r²SCAN gives ScN in P4$_2$/mnm (constrained to the GaN lattice) a m$_e$* of 0.48 mₑ.
GLLB-SC gives GeS$_2$ in I$\bar{4}$2d (+1% (100) biaxial strain) (remark: doubtful) a m$_e$* of 1.01 mₑ.
GGA-PBEsol predicts that AgCNS in C2/c (-1.5% biaxial strain in the (100) plane) (remark: doubtful: it relaxed to a cell whose proportions differ from the given one's by over 8%) has a m$_e$* of 0.71 mₑ.
rev-vdW-DF2 gives HfSn2SSe5 in P3m1 (+0.75% uniaxial strain along [1-100]) (remark: doubtful) a m$_e$* of 0.40 mₑ.
GGA-PBEsol predicts that CaMgTi$_4$O$_{10}$ in Amm2 (-0.5% uniaxial deformation along [001]) (remark: doubtful) has a m$_e$* of 1.24 mₑ.
GGA-PBEsol predicts that Sc$_6$WO$_{12}$ in R$\bar{3}$ ((0001)-plane biaxial strain: +2.4%, cell clamped out of plane) (remark: doubtful) has a m$_e$* of 4.45 mₑ.
r²SCAN predicts that InC$_4$O$_2$F$_2$ in P$\bar{1}$ has a m$_e$* of 0.79 mₑ.
HSE predicts that CoGeF$_4$ in C2/c has a m$_e$* of 1.18 mₑ.
r2SCAN+D3(BJ) gives C$_{20}$H$_{28}$Br$_2$O$_4$ in P2$_1$/c (under 2 GPa) (remark: doubtful: two programs disagree under rVV10) a m$_e$* of 8.04 mₑ.
BLYP+D3(BJ) predicts that Al$_3$Ga$_3$S$_6$TeSe$_2$ in Cm ((001)-plane biaxial strain: +3%, cell clamped out of plane) has a m$_e$* of 0.30 mₑ.
r2SCAN+D3(BJ) predicts that monoclinic benzene (C$_6$H$_6$) (+3% (001) biaxial strain) has a m$_e$* of 1.41 mₑ.
r²SCAN predicts that C$_3$H$_{12}$AlN in R3m (+1.2% (11$\bar{2}$0) biaxial strain) has a m$_e$* of 1.58 mₑ.
GGA-PBEsol predicts that Al$_8$PAs$_5$Sb$_2$ in R3m (+1% (11$\bar{2}$0) biaxial strain) (remark: doubtful: the gap is so narrow that the bands may be inverted) has a m$_e$* of 0.34 mₑ.
rVV10 gives C$_5$H$_5$BrClN in Pca2$_1$ (under 1.5 GPa) a m$_e$* of 2.85 mₑ.
vdW-DF2 gives HfZr$_2$S$_2$Se$_4$ in P3m1 a m$_e$* of 0.67 mₑ.
GGA-PBEsol predicts that ordered Mg$_{0.8}$Zn$_{0.2}$S in R3m has a m$_e$* of 0.23 mₑ.
vdW-DF3-opt1 gives CsCN in Pmmn (remark: doubtful) a m$_e$* of 1.00 mₑ.
r²SCAN gives CaMgO4 in R-3 (P-1 order with 50% unlike pairs) a m$_e$* of 1.30 mₑ.
r²SCAN predicts that ordered ZnS$_{0.5}$Se$_{0.5}$ in Cm (-1% uniaxial deformation along [100]) has a m$_e$* of 0.16 mₑ.
HSE predicts that Rh$_4$Sb$_4$SeS$_3$ in R3 (+1.5% (0001) biaxial strain) has a m$_e$* of 1.80 mₑ.
EV93 predicts that RbAu3S2 in C2/m has a m$_e$* of 0.37 mₑ.
mTASK gives ScAsO$_3$ in R3m a m$_e$* of 2.22 mₑ.
r2SCAN+D3(BJ) predicts that n-decane (C$_{10}$H$_{22}$) (under 1 GPa) has a m$_e$* of 0.79 mₑ.
DFT-LDA gives ordered CoCl$_{0.5}$I$_{2.5}$ in Amm2 (remark: doubtful: the gap is so narrow that the bands may be inverted) a m$_e$* of 0.65 mₑ.